We ran transition-state theory on rev-vdW-DF2//r2SCAN+rVV10 (no better than guessing on published processes) on the initial uptake of (1-ethyl-1,4-cyclohexadiene)(ethylbenzene)ruthenium after the inhibitor bis(dimethylamino)dimethylsilane (100 Pa; a full layer wherever it stays) on bare TiN(100) surface relative to an amorphous Si3N4 surface with NH2 and NH densities of 4.3 and 4.3 nm⁻² (at 10 Pa precursor) (remark: this method missed its lab check on sticking probabilities; first steps on ideal surfaces, not a film's selectivity; one patch of a glass that a learned potential made; the limits are for a further step that takes 1 s or no time; the slab has a lower form; this approach missed its lab check on selectivity; uptake on Si3N4 is rough; uptake on TiN(100) is rough) and found that its lower bound on log10 of the TiN(100):Si3N4 uptake-rate ratio at 150 °C is 5.5, its lower bound on log10 of the TiN(100):Si3N4 uptake-rate ratio at 250 °C is 4.7, its lower bound on log10 of the TiN(100):Si3N4 uptake-rate ratio at 350 °C is 4.2, its upper limit of lg(R_TiN(100)/R_Si3N4) at T = 150 °C is 11.6, its upper limit of lg(R_TiN(100)/R_Si3N4) at T = 250 °C is 8.9 and its upper limit of lg(R_TiN(100)/R_Si3N4) at T = 350 °C is 7.2.